DFT results

crystal & case & functional & remark & energy of the heaped or upright form less the flat-lying form [eV] \\
\hline
magnesium cluster (n = 3) on a monolayer MoTe$_{2}$ support & unreacted with the surface & rev-vdW-DF2 & the same calculation in r2SCAN+rVV10 missed its lab check; the program warned about an electronic state & 0.90 \\
adsorbed Sb4 cluster on fully H-capped 4H-SiC(0001) (one Si–H bond per top-layer Si) & unreacted with the surface & DFT-PBEsol & the same calculation in r2SCAN+rVV10 missed its lab check & -1.98 \\
Zn_6 cluster on a 1T-HfS$_{2}$ monolayer & unreacted with the surface & rev-vdW-DF2 & the same calculation in r2SCAN+rVV10 missed its lab check; a larger cell may hold a lower, longer shape & 0.46 \\
2-atom Pd cluster on α-SiO$_{2}$(101) (cristobalite) with a surface F density of 4.9 nm⁻² & unreacted with the surface & HSE06+D3(BJ)//r2SCAN+rVV10 & the same calculation in r2SCAN+rVV10 missed its lab check & 0.14 \\
Zn_5 cluster adsorbed on Cu(111) & unreacted with the surface & RPBE & the same calculation in r2SCAN+rVV10 missed its lab check; a larger cell may hold a lower, longer shape & 0.07 \\
Re4 on S-deficient monolayer MoS$_{2}$ (freestanding, one S vacancy per 16 top S sites) & unreacted with the surface & rev-vdW-DF2 & the same calculation in r2SCAN+rVV10 missed its lab check; rests on an intact structure that is metastable against reacting with the surface; the flat form isn't level & -1.74 \\
a 3-atom Al cluster on bare TaC(100) & unreacted with the surface & r2SCAN+rVV10 & this method missed its lab check & 1.19 \\
tin cluster (n = 5) on a monolayer MoSe$_{2}$ support & unreacted with the surface & rev-vdW-DF2 & the same calculation in r2SCAN+rVV10 missed its lab check & -0.71 \\